## H2O2 adsorbed on θ-TaN(0001), with a full layer of NH in the places of the next N, coverage 1.12 per nm², intact
r2SCAN+rVV10 results
remark: an idealized termination
net Bader charge on the adsorbate: -0.03 e
work function change on adsorption: 0.36 eV

## SiHCl3 adsorbed on Si-terminated Mo3Si(110) precovered with 11.8 N per nm², 1.35 nm² cell
rev-vdW-DF2 results
remark: the surface itself rearranges; the layer rearranges into a lower form than its reference; may include a further rebuilding of the surface
net Bader charge on the adsorbate: -0.01 e
work function change on adsorption: -0.35 eV
highest harmonic wavenumber of the adsorbate: 2238 cm-1

## atomic H adsorbed on Si-terminated NiSi2(111) precovered with 5.2 Cl per nm², 1.15 nm² cell
rev-vdW-DF2 results
net Bader charge on the adsorbate: -0.57 e
work function change on adsorption: 0.04 eV
highest harmonic wavenumber of the adsorbate: 2055 cm-1

## Ir(EtCp)(chd) adsorbed on Ir(211) precovered with 7.7 CO per nm², 1.82 nm² cell, chd: 1,3-cyclohexadiene
rev-vdW-DF2 results
remark: an adsorbate's ring lies on the surface, and has nearly left its metal
net Bader charge on the adsorbate: 0.26 e
work function change on adsorption: -0.97 eV
highest harmonic wavenumber of the adsorbate: 3157 cm-1